Calculated properties

1. EuCrO4 in I41/amd, (100) surface, 3.6 Å film: SOGGA net magnetic moment 1.17 μB/atom
2. Cd5ZnS5Te in P3m1, Hg dopant on a Cd site (site 3 of 5), 1 in 20: r2SCAN lattice constant a 4.173 Å, lattice constant c 20.61 Å, mean distance from the doped site to its 4 nearest neighbours 2.567 Å, change in volume per atom 0.092 %
3. Ta3Mo5 in I4mm, vanadium dopant on a Ta site (next to 8 Mo and 6 Ta), 1 in 12: optB88-vdW density of states within about 0.4 eV of the Fermi level 0.552 states/eV per atom
4. NpCuPO in P4/nmm, neutral Cu-on-P antisite, 32-atom cell: vdW-DF2 density of states within about 0.4 eV of the Fermi level 0.937 states/eV per atom, spin polarisation near the Fermi level 90.40 %, net spin moment of the cell 26 μB, largest spin moment on one atom 3.329 μB
5. Co2AgCu in I4/mmm, (100) surface plane, 5.3 Å film: PBEsol surface energy 1.93 J/m2
6. SrCa2Te3 in P-3m1, Sb substituting for Te (next to 3 Ca and 3 Sr), 1 in 12: r2SCAN substitution energy 2.61 eV
7. InAl5P2As4 in P1, neutral In antisite on the Al site (site 4 of 5), 24-atom cell: r2SCAN mean outward shift of the defect site's first shell of neighbours 0.126 Å, largest shift of a host atom 0.145 Å
8. magnesium ditelluride in Pnnm, (010) surface plane, 14.1 Å film: PET-OMAD-S (machine-learned potential) surface energy 0.32 J/m2
9. MoPt3Cu2 in P4/mmm, (101) surface plane, 10.7 Å film: OFR2 (remark: doubtful: it includes the strain energy of another functional's geometry) surface energy 2.24 J/m2
10. In5AlAs6 in Pm, neutral In vacancy defect (site 4 of 5), 24-atom cell: r2SCAN+SOC calculated widest gap near the Fermi level 0.372 eV, calculated gap between filled and empty levels 0.000 eV
11. RbClF in I4/mmm, (001) surface plane, 9.2 Å film: r2SCAN ionization energy 6.32 eV
12. Mg4Pd5Cu in P4/mmm: PBEsol (remark: without LO-TO splitting) highest zone-center phonon frequency 323 cm-1
13. Y4Ni3PdAs4 in Pmm2: r2SCAN volume 18.6 Å³/atom
14. WMo3Se7Te in Pm, neutral Mo vacancy (next to 4 Se and 2 Te), 24-atom cell: r2SCAN+D3(BJ) mean outward shift of the defect site's first shell of neighbours -0.059 Å, largest shift of a host atom 0.269 Å
15. Ba2ZnIn in Fm-3m, (110) surface plane, 14.5 Å film: AM05 density of states within about 0.2 eV of the Fermi level 0.856 states/eV per atom
16. HfWAs2 in Pmc21: r2SCAN volume 18.0 Å³/atom
17. Al2V2O7 in C2/c: PBEsol volume 11.3 Å³/atom
18. spinel cadmium thiochromite: PBEsol calculated widest gap near the Fermi level 0.204 eV, calculated gap between filled and empty levels 0.204 eV; vs expt.: optical gap 1.6 eV (spinel, 298 K)
19. Ti5In3 in P6_3/mcm: r2SCAN lattice constant a 8.058 Å, lattice constant c 5.442 Å
20. CsCl-type CaPd, (110) surface plane, 14.7 Å film: PBEsol density of states within about 0.2 eV of the Fermi level 0.398 states/eV per atom
21. MnCo2Bi3S6 in C2/m: PBEsol density of states within about 0.4 eV of the Fermi level 0.532 states/eV per atom, spin polarisation near the Fermi level -40.48 %, shear modulus (Hill average) 17.04 GPa, Young's modulus (Hill average) 48.06 GPa, highest zone-centre vibration of the computed cell 344.8 cm⁻¹, largest spin moment on one atom 2.203 μB
22. HfMoGe in P31m, W dopant on a Hf site, 1 in 9: PBEsol density of states within about 0.4 eV of the Fermi level 0.816 states/eV per atom
23. HgGa2Se2Te2 in C2, neutral interstitial Ar atom, 35-atom cell: HSE06 largest shift of a host atom 0.620 Å
24. Ca2LaAlN in P4/mmm, neutral Al vacancy defect, 30-atom cell, from the pure elements: PET-OMat-S (machine-learned potential) formation energy 0.84 eV